Simulation summary

crystal & symmetry & system & functional & remark & result \\
\hline
PtSnSe & P213 & gap: HSE06, wavelength: 589, thickness: 500 & r2SCAN+rVV10 with independent particles and HSE06's gap, where absorption reaches 1 per μm & by direct transitions alone, 0.33 eV above the indirect gap & absorption onset (α = 1 μm⁻¹) 1.12 eV \\
LuGa(BO3)2 & R-3 & - & r2SCANh & - & net magnetization 0.00 μB per atom \\
cubic GaVO$_4$ & Pa$\bar{3}$ & - & DFT (r2SCAN) & - & net magnetization 0.00 μB per atom \\
Mg2Rh3Sb & R-3m & - & DFT (PBEsol) & - & ρ$_{calc}$ 7.77 g cm⁻³; energy relative to the most stable decomposition products 216 meV atom⁻¹; DOS at E$_F$ 0.63 per eV per atom \\
TlCuPSe3 & P21/c & - & hybrid DFT (HSE06) & - & calculated bandgap 2.02 eV \\
rhombohedral Ba$_2$SnSbO$_6$ & R3m & - & r2SCAN+rVV10 & - & shear modulus 81 GPa; Young modulus 204 GPa \\
rhombohedral Ti$_2$Pt$_{15}$Sn$_3$ & R$\bar{3}$m & - & DFT (r2SCAN) & - & ρ$_{calc}$ 17.72 g cm⁻³; energy relative to the most stable decomposition products 31 meV atom⁻¹; cohesive energy (E$_{coh}$) 5.77 eV per atom; DOS at E$_F$ 0.24 per eV per atom \\
sulvanite-type Cu3VTe4 & P-43m & temperature: 600, bands: hse06, carriers: holes, doping: 19 & phonons at Γ and the response to a field (r2SCAN) & - & total (electronic + ionic) dielectric constant passed to AMSET 10.8; effective POP energy 13 meV \\
orthorhombic GeOS & I2$_1$2$_1$2$_1$ & (121)-oriented surface & DFT (r2SCAN) & perhaps lowered by a distortion & surface formation energy 0.64 J/m² \\
rhombohedral ZnInPTe & R3m & (01$\bar{1}$5)-oriented surface & DFT (r2SCAN) & may be polar & surface formation energy 0.68 J/m² \\
tetragonal SnTa$_2$O$_6$ & P4 & - & DFT (r2SCAN) & - & net magnetization 0.00 μB per atom \\
In6MoO12 & R3 & - & hybrid DFT (HSE06) & - & calculated bandgap 3.23 eV \\